DFT results

| crystal | space group | theory | result |
|---|---|---|---|
| NaCoSeS | No. 160 | DFT (r2SCAN) | hole mass (in the ab plane) 3.4 m_e; hole mass (along c) 13 m_e |
| MgV2O6 (magnesium metavanadate) | No. 4 | DFT (r2SCAN) | hole mass (along a) 1.1 m_e; hole mass (along b) 2.9 m_e |
| Li2ZrF6 | C2/c | DFT (r2SCAN) | hole mass (along b) 3.6 m_e; hole mass (along c) 9.2 m_e; hole mass (normal to the bc plane) 22 m_e |
| LaIrSi | P4/nmm | DFT (r2SCAN) | hole mass (in the ab plane) 1.5 m_e; hole mass (along c) 0.50 m_e |
| GaNbO4 (gallium niobate) | No. 82 | r2SCAN+rVV10 | hole mass (in the ab plane) 5.7 m_e; hole mass (along c) 9.3 m_e |
| C38H30Cl2O2P2Ru | No. 2 | r2SCAN+rVV10 | hole mass (along [111]) 16 m_e |
| Ac(OH)3 | No. 176 | DFT (r2SCAN) | hole mass (in the ab plane) 2.5 m_e; hole mass (along c) 0.67 m_e |
| NaPaCl6 | No. 148 | r2SCAN+rVV10 | hole mass (in the ab plane) 7.7 m_e; hole mass (along c) 10 m_e |
| Bi5Fe2O12 | No. 12 | r2SCAN+U | hole mass (along b) 1.4 m_e; hole mass (at 25° from the normal to the bc plane) 3.4 m_e; hole mass (at 25° from c) 4.7 m_e |
| NaSCN (sodium rhodanide) | No. 62 | DFT (r2SCAN) | hole mass (along b) 0.82 m_e; hole mass (along c) 6.5 m_e; hole mass (along a) 11 m_e |
| Ti3W2O12 | No. 60 | DFT (r2SCAN) | hole mass (along c) 3.3 m_e; hole mass (along b) 3.3 m_e; hole mass (along a) 8.2 m_e |
| KTlReBr6 | No. 163 | r2SCAN+rVV10 | hole mass (in the ab plane) 4.7 m_e; hole mass (along c) 2.3 m_e |